DFT results

[r2SCAN+rVV10] trigonal Yb2BaSb2 (P-3m1): permittivity at 633 nm (ε1) = 9.8, permittivity at 633 nm (ε2) = 2.5
[r2SCAN] tetragonal CoWTi2 (P4/mmm): permittivity at 633 nm (ε1) = 2.3, permittivity at 633 nm (ε2) = 23